## La₂Co₃AgSi₄ (C222)
SevenNet-0 (machine-learned potential) results
remark: doubtful: the cell and its end members may not have kept one structure
ΔE_mix vs. I4/mmm LaAg₂Si₂ and I4/mmm LaCo₂Si₂: 71.97 meV per atom